Calculated properties

When a sheet of InSbTe3 is calculated with r²SCAN (remark: doubtful), the electron affinity is 4.5 eV.
When a 2D sheet of Bi1 Sb1 Se2 Te1 is calculated with r2SCAN+rVV10, the electron affinity is 4.7 eV.